Simulation summary

## hexagonal tantalum diboride, Zr_Ta center, +0.75% (0001) epitaxial strain, dopant fraction 1/8
PET-MAD-S 1.6 (machine-learned potential) results
substitution energy: -1.25 eV

## (001) elemental iron surface (space group Fm3̄m, cubic), film thickness 3.4 Å
MACE-MPA-0 (machine-learned potential) results
surface energy: 2.15 J/m2
expt.: Fe (phase not stated): mean surface energy 1.95 J/m² (crystal-vapour)

## (100) IrO₄W surface (space group Cmmm, orthorhombic), film thickness 9.9 Å
BLYP results
density of states within about 0.2 eV of the Fermi level: 0.606 states/eV per atom

## Ta3Nb3Ga4 (space group Amm2)
GGA-PBEsol results
density of states within about 0.4 eV of the Fermi level: 0.400 states/eV per atom